Formula, Space group, Method, Result
YAsS, No. 62, hybrid DFT (HSE06), calculated band gap 0.00 eV
YFe₃, No. 194, DFT (r2SCAN), bulk modulus 111 GPa
YPdCu, Pmma, DFT (r2SCAN), density 7.44 g/cm³; energy above competing phases 89 meV/atom; cohesive energy 4.59 eV/atom; states at Fermi level 0.52 per eV per atom
Heusler Co₂MnSn, -, DFT (r2SCAN), "gain of a non-collinear order over the lowest collinear one 0.0 meV per magnetic atom; gain of a non-collinear order with the crystal held 0.0 meV per magnetic atom; gain of a non-coplanar order over the lowest flat or collinear one 0.0 meV per magnetic atom; gain of the lowest order found, collinear or not, over the try's own 0.0 meV per magnetic atom; net moment per magnetic atom with spins free to turn 1.73 μB; magnetisation with spins free to turn 1.15 T"